crystal, space group, system, functional, remark, result
IrLi2, "P6/mmm, hexagonal", -, "r²SCAN+rVV10, from the Fermi surface", -, ⟨ħω_p⟩ 6.79 eV
O2PbPd, "Pccm, orthorhombic", -, r²SCAN+rVV10, -, shear modulus 24 GPa; Young's modulus E 67 GPa
C3Cr2U2, "C2/m, monoclinic", -, PBEsol, -, cell volume per atom 12 Å³/atom
CaO9V4, "P4/n, tetragonal", -, r²SCAN+U, the magnetic order is undecided, maximum magnetic moment on an individual atom 0.70 μB; magnetization 0.00 T; energy advantage of parallel spin alignment over the best alternative arrangement -3 meV per magnetic atom
CuISeTe, "P21/c, monoclinic", -, r²SCAN+rVV10, -, E_form -0.1 eV/atom
Ni2O7Tl2, "Fd-3m, cubic", "temperature: 900, doping: 19", r²SCAN+U, -, calculated CBM − VBM energy difference with spin-orbit interaction (negative for overlap) 1.13 eV
PdS, "P42/mmc, tetragonal", -, r2SCAN, -, shear modulus 21 GPa; Young's modulus E 60 GPa
CaCoH6Mg, "F-43m, cubic", -, "r²SCAN, from the optical spectrum", -, "ωp,intra 2.08 eV"
CoRu, "Pmma, orthorhombic", -, "Meep, on r²SCAN", -, extinction ratio of the wire grid at 193 nm 11.7 dB; wire-grid polarizer transmittance at 193 nm 29 %
BCNa, "P63/mmc, hexagonal", -, "r²SCAN+rVV10, Reuss's bound at 300 K", -, "BR (300 K, r2SCAN) 125.4 GPa"
F4O5Sb3, "C2/c, monoclinic", -, r²SCAN+rVV10, -, plasma energy along the a direction 2.38 eV; b-axis plasma frequency 2.60 eV; plasma frequency along the c axis 1.66 eV; ωp (maximum over directions) 2.60 eV
K2SnSi3O9·H2O, "P21/c, monoclinic", -, G0W0@r²SCAN (with r²SCAN's spin-orbit coupling added), -, calculated minimum direct band gap (G0W0+SOC) 7.59 eV; calculated difference between the direct and fundamental band gaps (G0W0+SOC) 0.03 eV